{"compound": "Cs₂CaS₂O₈", "space_group": "R3̄m, rhombohedral", "method": "TASK", "remark": "doubtful", "m_e* [m₀]": 2.29}
{"compound": "monoclinic Ba₂BiSbO₆", "method": "r2SCAN", "total (electronic + ionic) dielectric constant": 29.9}
{"compound": "Ta₂CrIr", "space_group": "P4/mmm, tetragonal", "method": "r2SCAN", "a [Å]": 3.135, "length of lattice vector c [Å]": 6.247, "density [g cm⁻³]": 16.39, "average distance from each atom to its closest neighbor [Å]": 2.687, "shortest Ta–neighbor distance in the first coordination shell [Å]": 2.661, "longest Ta bond length in the first coordination shell [Å]": 3.302}
{"compound": "BiSb₅O₈S", "space_group": "P1, triclinic", "method": "PBEsol", "ε_∞ (isotropic average)": 7.229, "n_avg (long-wavelength limit, mean over directions)": 2.689}
{"compound": "BeCdSn2SbAs3", "space_group": "Cm", "system": "-2.4% biaxial strain in the (001) plane", "method": "r2SCAN", "a [Å]": 8.304, "lattice constant b [Å]": 8.312, "length of lattice vector c [Å]": 7.262, "density [g cm⁻³]": 5.659, "average distance from each atom to its closest neighbor [Å]": 2.412, "shortest Sb–neighbor distance in the first coordination shell [Å]": 2.433}
{"compound": "bismuthinite (Bi2S3)", "space_group": "Pnma", "system": "+3.6% shear strain between [010] and [100]", "method": "PET-OMat-S+D3(BJ) (machine-learned potential)", "E_strain [meV/atom]": 1.910, "shear stress σ_s [GPa]": 0.598}
{"compound": "YInS₃", "space_group": "Pnma, orthorhombic", "method": "mBEEF", "theoretical E_g [eV]": 2.21}
{"compound": "Co₂Pt", "space_group": "P3̄m1, trigonal", "method": "SOGGA11", "volume [Å³ per atom]": 13.0}
{"compound": "In₂Al₂AsN₃", "space_group": "P3m1, trigonal", "method": "HSE06", "remark": "doubtful: it includes the strain energy of another functional's geometry", "ΔH_f [eV atom⁻¹]": -0.46}
{"compound": "Cs₃K₃TeS₂Se₃", "space_group": "R3, rhombohedral", "method": "LAK", "theoretical E_g [eV]": 1.38}
{"compound": "Cd4S2SeTe", "space_group": "Amm2", "method": "PET-OMat-S+D3(BJ) (machine-learned potential)", "bulk modulus [GPa]": 51}
{"compound": "BaSrGa₂Si₂", "space_group": "P4mm, tetragonal", "method": "PBEsol", "ρ × λ parallel to the c axis [10⁻¹⁶ Ω m²]": 75.76}